Simulation summary

| Formula | Functional | Formation energy [eV atom⁻¹] | measured |
|---|---|---|---|
| PbCl2-type BaI2 | r²SCAN, corrected for spin-orbit coupling | -2.1 | formation enthalpy -602 kJ/mol, or -2.08 eV/atom (298 K) |